Computed values

At the ωB97X-D3(BJ) level, the gas-phase abstraction Ru(CH2CHCHCH2)(PhEt) + H → Ru(cyclo[C(CHCH3)CHCHCHCHCH])(CH2CHCHCH2) + H2 (PhEt: ethylbenzene) shows an activation entropy at 298 K and 1 bar (from separated reactants, doublet path) of -96.0 J/(mol K) and a zero-point contribution to the activation enthalpy (from separated reactants, doublet path) of -7.2 kJ/mol.
According to ωB97X-D3(BJ) (ωB97X-V for some structures), the gas-phase reaction MoOF4 + Si(CH3)(OSiH3)3 → MoO(CH3)F3 + SiF(OSiH3)3 (second reactant: a molecular model of a methyl; surface modeled: a low-k organosilicate) (remark: another of the model's groups binds in the highest saddle, which may lie too low) has an activation entropy at 298 K and 1 bar (from separated reactants, singlet path) of -198.8 J/(mol K) and a zero-point contribution to the activation enthalpy (from separated reactants, singlet path) of 1.8 kJ/mol.